Simulation summary

Formula & Space group & Case & Functional & Result & experiment \\
\hline
hexagonal Pt6Ge2Si & P-62m & - & DFT-PBE & near-Fermi-level density of states (DOS, window half-width ≈ 0.2 eV) 0.222 states/eV per atom & - \\
anti-NiAs-type niobium nitride & - & - & DFT-PBEsol & near-Fermi-level density of states (DOS, window half-width ≈ 0.2 eV) 0.202 states/eV per atom; average vF 4.499 10⁵ m/s & - \\
hexagonal Y4As2Se3 & P-6m2 & - & DFT-PBE & lowest zone-center optical phonon frequency (negative if imaginary) -28.25 cm-1 & - \\
monoclinic ordered Sn0.5Si0.5O2 & C2 & -0.8% uniaxial strain along [010] & DFT-PBEsol & longest Sn bond length in the first coordination shell 1.945 angstrom; average strain perpendicular to the loading direction 0.247 % & - \\
Pb2O3 & P21/c & +3.6% uniaxial strain along [100] & DFT-PBEsol & lattice parameter a 7.829 angstrom; b lattice parameter 5.599 angstrom; lattice constant c 7.757 angstrom; crystallographic density Dx 9.833 g/cm3; ⟨dNN⟩ 2.187 angstrom; shortest O–X distance (X in the first shell) 2.134 angstrom & unstrained Pb2O3 (P21/c): density = 10.05 g/cm³ (298 K) \\
tetragonal La2Pd3IrSi4 & P4mm & on the lattice of La2Pd3IrGe4 & DFT-r2SCAN & near-Fermi-level density of states (DOS, window half-width ≈ 0.2 eV) 0.516 states/eV per atom & - \\
monoclinic Mo4HgPb & C2/m & at 6 GPa & vdW-DF-C09 & atomic volume 17 Å3/atom & - \\
trigonal AgCuSn2 & P3m1 & - & DFT-PBEsol & atomic volume 20 Å3/atom & - \\
trigonal TaWMo2Se8 & P3m1 & -1% biaxial strain in the (0001) plane & PBE+D3(BJ) & near-Fermi-level density of states (DOS, window half-width ≈ 0.4 eV) 0.210 states/eV per atom; strain-induced change in total energy 2.977 meV per atom; mean in-plane normal stress in the tension-positive convention -2.282 GPa & - \\
rhombohedral Ni3SnO6 & R3 & - & PBE+U & magnetic moment 0.4 μB/atom & - \\
tetragonal CoNiZnSn & P4mm & - & DFT (LDA) & near-Fermi-level density of states (DOS, window half-width ≈ 0.2 eV) 0.667 states/eV per atom; spin polarisation in the vicinity of the Fermi level -0.42 %; largest local magnetic moment (spin contribution) 0.529 μ_B & - \\
trigonal ordered W0.5Mo0.5N & P3m1 & - & PET-OMat-S (machine-learned potential) & atomic volume 10 Å3/atom & - \\
tetragonal CsGeClI2 & P4/mmm & - & rev-vdW-DF2 & hole effective mass (harmonic mean over directions) 0.051 mₑ; isotropic shear modulus μ (Hill approximation) 12.98 GPa; Young's modulus (Voigt–Reuss–Hill average) 32.69 GPa; elastic stiffness c11 48.66 GPa; elastic stiffness c12 5.76 GPa & - \\
rhombohedral Hg2AsF & R3m & at 4 GPa & r2SCAN+rVV10 & near-Fermi-level density of states (DOS, window half-width ≈ 0.2 eV) 0.179 states/eV per atom; average vF 5.197 10⁵ m/s & - \\
rhombohedral ordered Ge1.5Sn1.5N4 & R3 & - & DFT (LDA) & electron effective mass 0.13 mₑ & - \\
monoclinic MgBeSe4 & P21/c & on the lattice of MgBeTe4 & HSE06@PBE & computed electronic band gap 1.9 eV & - \\